Computed values

amorphous In2O3, O atom (bonded to 4 In at 2.15 to 2.32 Å), defect-free, quenched sample 7 by HSE06 on r²SCAN geometries (remark: such values missed their lab check; a learned potential made the glass) -> NQCC C_Q for ¹⁷O -1.66 MHz
amorphous In-Zn oxide (In:Zn = 1:1), O atom (bonded to 2 In and 2 Zn; 3.62 Å from the defect) at an O vacancy with one H 2.0 Å away (charge -1; as H on metal; the missing O was bonded to 3 In and 1 Zn; the metals nearest to the vacant site are Zn at 1.5 Å, In at 2.0 Å, In at 2.3 Å, In at 2.8 Å and In at 3.0 Å) by r2SCAN (remark: such values missed their lab check; a learned potential made the glass; it may ionize in a larger cell; metals trap two of the electrons, and in HSE06 such forms are almost never as stable as charge +1) -> NQCC C_Q for ¹⁷O 4.31 MHz, EFG asymmetry parameter η 0.29
amorphous In-Ga-Zn-O (In:Ga:Zn = 1:4:1), O atom (bonded to 3 Ga at 1.83 to 1.90 Å), undefected host, quenched structure no. 4 by r2SCAN (remark: such values missed their lab check; a learned potential made the glass) -> NQCC C_Q for ¹⁷O 5.83 MHz, EFG asymmetry parameter η 0.37
non-crystalline InGaZnO4 formed by cooling at 3 kelvin per picosecond, O atom (bonded to 2 In and 1 Zn; to 3 In and 1 Zn without the defect; 3.40 Å from the defect) at interstitial H (charge +1; as a hydroxyl; nearest metals In at 2.6 Å, In at 2.6 Å, In at 2.6 Å, Zn at 2.7 Å and Zn at 3.0 Å) by LAK on r²SCAN geometries (remark: such values missed their lab check; a learned potential made the glass; the sign means little, as η is near 1) -> NQCC C_Q for ¹⁷O 2.74 MHz
amorphous oxide of Ga and Zn in the atomic ratio 2:1, O atom (bonded to 1 Ga and 3 Zn; 3.17 Å from the defect) at an O vacancy (charge +2; the missing O was bonded to 2 Ga and 1 Zn; nearest metals Zn at 1.8 Å, Ga at 2.1 Å, Ga at 2.6 Å, Zn at 3.0 Å and Ga at 3.3 Å) by HSE06 on r²SCAN geometries (remark: such values missed their lab check; a learned potential made the glass; the sign means little, as η is near 1) -> NQCC C_Q for ¹⁷O 3.62 MHz
amorphous In-Ga-Zn-O (In:Ga:Zn = 2:1:1), O atom (bonded to 1 In, 1 Ga and 2 Zn; 2.96 Å from the defect) at an O vacancy holding one H (charge -1; as H on metal; the missing O was bonded to 3 In and 1 Zn; nearest metals In at 1.8 Å, In at 2.1 Å, Zn at 2.2 Å, In at 2.3 Å and Ga at 3.2 Å) by LAK on r²SCAN geometries (remark: such values missed their lab check; a learned potential made the glass; it may ionize in a larger cell; metals trap two of the electrons, and in HSE06 such forms are almost never as stable as charge +1) -> NQCC C_Q for ¹⁷O -2.68 MHz
amorphous In-Ga-Zn-O (In:Ga:Zn = 1:2:1), O atom (bonded to 2 In and 2 Zn; 2.67 Å from the defect) at interstitial H (charge -1; as a hydroxyl; nearest metals Ga at 2.5 Å, Ga at 2.5 Å, Ga at 2.8 Å, In at 2.8 Å and In at 3.0 Å) by HSE06 on r²SCAN geometries (remark: such values missed their lab check; a learned potential made the glass; it may ionize in a larger cell; metals trap two of the electrons, and in HSE06 such forms are almost never as stable as charge +1; includes a lasting rearrangement of the glass) -> NQCC C_Q for ¹⁷O 3.22 MHz
amorphous In-Ga-Zn-O (In:Ga:Zn = 1:3:6), O atom (bonded to 2 Ga and 1 Zn; 3.75 Å from the defect) at an O vacancy holding one H (charge +1; as H on metal; the missing O was bonded to 4 Zn; nearest metals Zn at 2.0 Å, Zn at 2.0 Å, Zn at 2.9 Å, Zn at 2.9 Å and Zn at 3.3 Å) by r2SCAN (remark: such values missed their lab check; a learned potential made the glass) -> NQCC C_Q for ¹⁷O 5.17 MHz, EFG asymmetry parameter η 0.30
amorphous oxide of Ga and Zn in the atomic ratio 1:1, O atom (bonded to 2 Ga and 1 Zn at 1.82 to 1.94 Å) (the higher in coupling of 2 such), undefected host, quenched structure no. 7 by r2SCAN (remark: such values missed their lab check; a learned potential made the glass) -> NQCC C_Q for ¹⁷O 5.78 MHz, EFG asymmetry parameter η 0.04
amorphous In-Ga-Zn oxide (In:Ga:Zn = 4:1:1), O atom (bonded to 3 In; 3.37 Å from the defect) at an O vacancy (charge 0; the missing O was bonded to 4 In; nearest metals In at 1.9 Å, In at 2.2 Å, In at 2.3 Å, In at 2.7 Å and In at 3.9 Å) by HSE06 on r²SCAN geometries (remark: such values missed their lab check; a learned potential made the glass) -> NQCC C_Q for ¹⁷O 4.68 MHz
amorphous oxide of In and Ga in the atomic ratio 1:2, O atom (bonded to 2 In and 1 Ga; 3.53 Å from the defect) at interstitial H (charge -1; as H on metal; nearest metals Ga at 1.6 Å, Ga at 1.8 Å, Ga at 2.9 Å, Ga at 3.1 Å and In at 3.2 Å) by HSE06 on r²SCAN geometries (remark: such values missed their lab check; a learned potential made the glass; usually not the lowest form at this charge; includes a lasting rearrangement of the glass) -> NQCC C_Q for ¹⁷O 5.01 MHz
amorphous oxide of In and Ga in the atomic ratio 1:1, O atom (bonded to 1 In and 2 Ga; 2.88 Å from the defect) at an O vacancy (charge +2; the missing O was bonded to 1 In and 2 Ga; nearest metals Ga at 1.8 Å, In at 1.9 Å, Ga at 2.9 Å, Ga at 3.2 Å and In at 3.7 Å) by LAK on r²SCAN geometries (remark: such values missed their lab check; a learned potential made the glass) -> NQCC C_Q for ¹⁷O 5.12 MHz
amorphous In-Ga-Zn-O (In:Ga:Zn = 10:1:1), O atom (bonded to 4 In at 2.10 to 2.44 Å), undefected host, quenched structure no. 7 by r2SCAN (remark: such values missed their lab check; a learned potential made the glass) -> NQCC C_Q for ¹⁷O -1.85 MHz, EFG asymmetry parameter η 0.76
amorphous In-Ga-Zn-O (In:Ga:Zn = 2:3:1), O atom (of a hydroxyl; neighbours Zn at 2.08 Å (which has 5 O), In at 2.23 Å (6 O), In at 2.28 Å (7 O); H at 0.973 Å; 0.97 Å from the defect) at interstitial H (charge +1; as a hydroxyl; nearest metals Zn at 2.5 Å, In at 2.7 Å, Zn at 2.7 Å, In at 2.8 Å and Ga at 3.1 Å) by HSE06 on r²SCAN geometries (remark: such values missed their lab check; a learned potential made the glass; includes a lasting rearrangement of the glass) -> NQCC C_Q for ¹⁷O -4.94 MHz, EFG asymmetry parameter η 0.18
amorphous oxide of In and Ga in the atomic ratio 1:5, O atom (bonded to 1 In and 2 Ga; 3.12 Å from the defect) at interstitial H (charge -1; as H on metal; nearest metals Ga at 1.5 Å, Ga at 2.3 Å, Ga at 2.9 Å, Ga at 3.3 Å and In at 3.4 Å) by LAK on r²SCAN geometries (remark: such values missed their lab check; a learned potential made the glass; usually not the lowest form at this charge) -> NQCC C_Q for ¹⁷O 4.35 MHz
amorphous In-Ga-Zn-O (In:Ga:Zn = 3:2:1), O atom (bonded to 3 In at 2.06 to 2.12 Å), undefected host, quenched structure no. 6 by r2SCAN (remark: such values missed their lab check; a learned potential made the glass) -> NQCC C_Q for ¹⁷O 4.22 MHz, EFG asymmetry parameter η 0.49
amorphous oxide of In and Zn in the atomic ratio 1:3, O atom (bonded to 1 In and 3 Zn; 3.62 Å from the defect) at an O vacancy holding one H (charge -1; as H on metal; the missing O was bonded to 3 In and 1 Zn; nearest metals Zn at 1.8 Å, In at 1.9 Å, Zn at 2.0 Å, In at 2.8 Å and In at 3.7 Å) by r2SCAN (remark: such values missed their lab check; a learned potential made the glass; it may ionize in a larger cell; metals trap two of the electrons, and in HSE06 such forms are almost never as stable as charge +1; includes a lasting rearrangement of the glass) -> NQCC C_Q for ¹⁷O 1.85 MHz, EFG asymmetry parameter η 0.58
amorphous oxide of Ga and Zn in the atomic ratio 5:1, O atom (bonded to 3 Ga; 3.39 Å from the defect) at interstitial H (charge +1; as a hydroxyl; nearest metals Ga at 2.4 Å, Zn at 2.5 Å, Ga at 3.0 Å, Ga at 3.1 Å and Ga at 3.2 Å) by HSE06 on r²SCAN geometries (remark: such values missed their lab check; a learned potential made the glass) -> NQCC C_Q for ¹⁷O 5.98 MHz
amorphous oxide of In and Zn in the atomic ratio 1:2, O atom (bonded to 1 In and 2 Zn; 2.90 Å from the defect) at an O vacancy with one H 2.6 Å away (charge -1; as H on metal; the missing O was bonded to 2 In and 1 Zn; the metals nearest to the vacant site are Zn at 1.7 Å, In at 1.7 Å, In at 1.9 Å, In at 3.2 Å and Zn at 3.7 Å) by HSE06 on r²SCAN geometries (remark: such values missed their lab check; a learned potential made the glass; metals trap two of the electrons, and in HSE06 such forms are almost never as stable as charge +1) -> NQCC C_Q for ¹⁷O 3.39 MHz
amorphous In-Ga-Zn oxide (In:Ga:Zn = 5:1:6), O atom (bonded to 1 In, 1 Ga and 1 Zn; 2.70 Å from the defect) at an O vacancy holding one H (charge +1; as H on metal; the missing O was bonded to 4 Zn; nearest metals Zn at 1.9 Å, Zn at 1.9 Å, Zn at 1.9 Å, Zn at 2.2 Å and Ga at 3.4 Å) by r2SCAN (remark: such values missed their lab check; a learned potential made the glass) -> NQCC C_Q for ¹⁷O 4.00 MHz, EFG asymmetry parameter η 0.37
amorphous In-Ga-Zn-O (In:Ga:Zn = 1:3:2), O atom (bonded to 2 Ga and 2 Zn; 3.34 Å from the defect) at an O vacancy with one H 3.8 Å away (charge -1; as H on metal; the missing O was bonded to 3 Ga; the metals nearest to the vacant site are Ga at 1.4 Å, In at 2.1 Å, Zn at 2.4 Å, Ga at 3.3 Å and Ga at 3.4 Å) by r2SCAN (remark: such values missed their lab check; a learned potential made the glass; metals trap two of the electrons, and in HSE06 such forms are almost never as stable as charge +1) -> NQCC C_Q for ¹⁷O 3.34 MHz, EFG asymmetry parameter η 0.74
amorphous In-Ga-Zn oxide (In:Ga:Zn = 1:1:2), O atom (bonded to 3 In and 1 Zn; 3.12 Å from the defect) at an O vacancy holding two H (charge +2; as one H on metal and a hydroxyl; the missing O was bonded to 1 Ga and 2 Zn; nearest metals Ga at 1.9 Å, Zn at 2.0 Å, Zn at 2.5 Å, Ga at 3.3 Å and Zn at 3.4 Å) by LAK on r²SCAN geometries (remark: such values missed their lab check; a learned potential made the glass) -> NQCC C_Q for ¹⁷O 2.57 MHz
amorphous In-Ga-Zn-O (In:Ga:Zn = 2:1:2), O atom (bonded to 2 In and 2 Zn; 3.14 Å from the defect) at an O vacancy holding one H (charge -1; as H on metal; the missing O was bonded to 1 In, 1 Ga and 1 Zn; nearest metals Ga at 1.5 Å, Zn at 1.9 Å, In at 2.0 Å, Zn at 3.4 Å and Zn at 3.7 Å) by r2SCAN (remark: such values missed their lab check; a learned potential made the glass; it may ionize in a larger cell; metals trap two of the electrons, and in HSE06 such forms are almost never as stable as charge +1) -> NQCC C_Q for ¹⁷O 1.98 MHz, EFG asymmetry parameter η 0.78
amorphous In-Ga-Zn-O (In:Ga:Zn = 3:1:1), O atom (of a hydroxyl; neighbours In at 2.17 Å (which has 6 O), In at 2.23 Å (5 O); H at 0.986 Å; 0.99 Å from the defect) at interstitial H (charge -1; as a hydroxyl; nearest metals In at 2.7 Å, In at 2.7 Å, In at 2.7 Å, In at 2.8 Å and Ga at 3.1 Å) by HSE06 on r²SCAN geometries (remark: such values missed their lab check; a learned potential made the glass; metals trap two of the electrons, and in HSE06 such forms are almost never as stable as charge +1; includes a lasting rearrangement of the glass) -> NQCC C_Q for ¹⁷O -5.33 MHz, EFG asymmetry parameter η 0.88